Calculated properties

* cubic ScZr3N (space group Pm-3m), neutral Zr monovacancy, 35-atom supercell, referenced to the pure elements: DFT (PBEsol) formation enthalpy 3.37 eV
* SrFeB (space group P4/nmm), Ca substituting for Sr, 1 in 8: r2SCAN meta-GGA average DOS within approximately ±0.4 eV of the Fermi level 0.548 states/eV per atom, spin polarization P close to the Fermi level -35.10 %, total spin magnetic moment of the cell 7.993 μ_B, largest single-site spin moment (m_max) 1.042 μ_B
* hexagonal MgGa2(0001) slab (space group P6_3/mmc), 13.6 Å thick: r2SCAN+SOC calculated Eg 0.00 eV
* rhombohedral magnesium orthogermanate (space group R-3): SevenNet-l3i5 (machine-learned potential) E_form -2.32 eV per atom